Simulation summary

single Cu adatom on 2 ML pseudomorphic Ni/Cu(100); transition-state theory on RPBE with PBEsol's prefactor (remark: not checked against measurements; the added element's arrangement is assumed); site-to-site jump frequency per path along the easiest direction at 25 °C 4400 s⁻¹; site-to-site jump frequency per path along the easiest direction at 100 °C 270000 s⁻¹; site-to-site jump frequency per path along the easiest direction at 250 °C 3e+07 s⁻¹; site-to-site jump frequency per path along the easiest direction at 400 °C 4.1e+08 s⁻¹
single molybdenum adatom on Ru(0001) whose surface layer is a quarter Ir; transition-state theory on RPBE with r²SCAN+rVV10's prefactor (remark: not checked against measurements; the added element's arrangement is assumed); site-to-site jump frequency per path along the easiest direction at 25 °C 130 s⁻¹; site-to-site jump frequency per path along the easiest direction at 100 °C 16000 s⁻¹; site-to-site jump frequency per path along the easiest direction at 250 °C 3.7e+06 s⁻¹; site-to-site jump frequency per path along the easiest direction at 400 °C 7.7e+07 s⁻¹